First-principles data

1. intermetallic Mg3AuZn2 [Cmmm]: DFT-r2SCAN calculated band-gap energy (incl. SOC) 0.00 eV
2. Ba5Yb8Zn4O21 [I4/m]: DFT-r2SCAN EFG V_zz (Zn) 3.97 ×10²¹ V/m², zinc electric field gradient (EFG) asymmetry parameter 0.36, Zn quadrupolar coupling constant C_Q (absolute value) 11.7 MHz, max. NQR freq. (Zn) 3.43 MHz
3. Mn2Rb3Cl4F3 [Imm2]: r2SCAN+U occupation n_2p per F atom 5.8, fluorine 2p band centre (filled states only, valence band top at zero) -3.17 eV
4. rubidium thallium selenide (RbTlSe2) [I4/mcm]: r2SCAN+rVV10 shifted to the HSE06 gap static refractive index n(0) 2.60, ion-clamped dielectric constant 6.75, 589 nm refractive index 3.10, Δn(λ → ∞) 0.308, Δn(589 nm) 0.263, E_onset (direct absorption, α = 1/μm) 2.02 eV